First-principles data

Na2NbSbO6 (R-3) was studied in SevenNet-0 (machine-learned potential), where its energy of formation equals -2.03 eV per atom.
Within GLLB-SC, BaAg2ZrTe4 (Cmm2) (pressurized to 4 GPa) is found to have a hole mass (harmonic mean over directions) of 0.480 m_e.
Within PBEsol, ZrHfGeN (R3m) (+1.5% [0001] uniaxial strain) is found to have a theoretical band gap of 0.00 eV.
Within PBE, Mn4Cd9In (Cmcm) is found to have a lattice constant a of 8.402 Å, a lattice constant b of 14.63 Å and a lattice constant c of 9.337 Å.
Within PBE+U, Fe4B3C3O15 (R3) is found to have a volume of 13.0 Å³ per atom.
Within WC, SnPtS2Se2 (P-3m1) (remark: doubtful: the gap is so narrow that the bands may be inverted) is found to have a hole mass (harmonic mean over directions) of 0.784 m_e.
Within r2SCAN+D3(BJ), ZrGeTe4 (Cmc2_1) is found to have a longest distance from Ge to its first shell of neighbours of 2.854 Å.
CuInAsCl (I2_12_12_1) ((001) biaxial strain, ε_∥ = +3.6%, ε_⊥ = 0) was studied in PBEsol, where its theoretical band gap equals 0.00 eV.
Within PBEsol, CaCl2 (Fm-3m) (+3% biaxial strain in the (001) plane, other dimensions held) is found to have a lowest optical phonon at the zone centre (negative if imaginary) of 129.4 cm⁻¹, a mean electronic relative permittivity of 3.134, a long-wavelength refractive index (mean over directions) of 1.770 and a birefringence (extraordinary less ordinary index) of -0.004. Experimentally, unstrained CaCl2 (phase not stated) has a refractive index of 1.52 (orthorhombic).
Within PBEsol, ordered Ba0.5Sr0.5TaO3 (Amm2) is found to have a density of states within about 0.2 eV of the Fermi level of 0.244 states/eV per atom.
Within LDA, Pt2Ge (P6_3/mmc) is found to have a density of states within about 0.2 eV of the Fermi level of 0.541 states/eV per atom.
KLaNb2O6 (P4/mmm) was studied in MACE-MPA-0 (machine-learned potential), where its bulk modulus equals 176 GPa.
Within PBE, γ-trisilicon tetranitride (remark: doubtful) is found to have a hole mass (harmonic mean over directions) of 0.772 m_e.
Within MACE-MPA-0 (machine-learned potential), CdZn4Se5 (I-4m2) (-2% uniaxial strain along [001]) is found to have a volume of 24.8 Å³ per atom.
Ba2ZrTiO6 (Amm2) was studied in rigid-ion Morse (force field) (remark: doubtful), where its volume equals 13.9 Å³ per atom.
RbO (Immm) was studied in optB86b-vdW, where its mean electron mass equals 0.68 electron masses.
Within MACE-MPA-0 (machine-learned potential), ordered Mg0.25Zn0.5Hg0.25Se (Pmm2) (under biaxial strain of -0.5% in the (001) plane) is found to have an energy relative to the unstrained cell of 0.203 meV/atom and a mean in-plane stress, positive in tension of -0.250 GPa.
Within GW (G₀W₀@PBE), rock-salt lithium chloride (Fm-3m) is found to have a theoretical band gap of 9.28 eV. Experiment gives it a band gap of 9.4 eV (rock salt, mostly low-temperature values).
Within MACE-MPA-0 (machine-learned potential), Ba2FeI6 (Fm-3m) is found to have a volume of 38.7 Å³ per atom.
Al7P3As2Sb2 (R3m) (under biaxial strain of -3% in the (0001) plane) was studied in GFN1-xTB (tight binding), where its volume equals 21.5 Å³ per atom.
HfSSe (P3m1) was studied in LDA (remark: without LO-TO splitting), where its top optical phonon equals 305 cm⁻¹.
Ga2InBi3 (P-3m1) was studied in PBEsol, where its volume equals 26.2 Å³ per atom.
Within r2SCAN+rVV10, BiSbSe3 (R3m) is found to have an energy of formation of -0.35 eV per atom.
Pb3VMnO8 (R3m) was studied in PBEsol (remark: doubtful), where its hole mass (harmonic mean over directions) equals 2.163 m_e.